Within GGA-PBEsol, monoclinic Sc5GaN6 (space group C2/m) ((001)-plane biaxial strain: +2%) is found to have an E_strain of 12.52 meV per atom and an average in-plane stress (σxx + σyy)/2 (tensile > 0) of 9.062 GPa.
CoAu2Al2 (space group I4/mmm) (on the lattice of CoCu2Al2) was studied in PBEsol+DMFT, where its theoretical band gap equals 0.0 eV.
tetragonal La2Au3AlSn4 (space group P-4m2) was studied in GGA-PBEsol, where its reflectance at 589 nm equals 59.27 %, its real part of the complex refractive index at 589 nm equals 3.182, its 589 nm extinction coefficient equals 3.709 and its 193 nm extinction coefficient equals 2.129.
Within r²SCAN, tetragonal CuScS2 (space group P-4m2) (fixed CuInS2 cell) is found to have an average nearest-neighbour interatomic distance of 2.368 Å and a Sc-site bond length averaged over the 4 nearest neighbours of 2.462 Å.
Within PBEsol+DMFT, Ba6Ni5S15 (space group R32) is found to have a largest long-lived d-shell local moment in the paramagnetic state of 0.265 Bohr magnetons, a largest instantaneous d-electron local moment of 1.079 Bohr magnetons and a QP mass enhancement of 1.196.
Within r²SCAN, Ni2MnGa (space group Fm-3m) is found to have a volume of 12 Å³ per atom.
trigonal Cd3Ga3Si2SbO14 (space group P321) was studied in LAK, where its median energy of optical transitions equals 10.87 eV.
Within HSE06+D3, monoclinic SnGeS2Se2 (space group Cm) (remark: doubtful) is found to have an orientationally averaged effective hole mass (harmonic average) of 0.579 mₑ.
rhombohedral Cu3S2Se (space group R3m) was studied in PET-OMat-S (machine-learned potential), where its arithmetic mean of the Voigt and Reuss shear moduli equals 12.41 GPa, its polycrystalline Young's modulus (Hill) equals 35.37 GPa, its elastic stiffness c11 equals 88.80 GPa, its elastic stiffness c12 equals 70.07 GPa, its elastic stiffness c13 equals 68.40 GPa and its elastic stiffness c33 equals 121.6 GPa.
trigonal TaPt2S2Se4 (space group P3m1) was studied in HSE (remark: doubtful: it includes the strain energy of another functional's geometry), where its formation energy equals -0.6 eV atom⁻¹.
MgZr3C (space group Pm-3m) was studied in MACE-MPA-0 (machine-learned potential), where its formation energy equals -0.3 eV atom⁻¹.
LiTiPb2O6 (space group R3) (+1.5% uniaxial strain along [1-100]) was studied in SevenNet-0 (machine-learned potential), where its E_strain equals 1.099 meV per atom and its applied uniaxial stress (σ > 0 for tension) equals 1.804 GPa.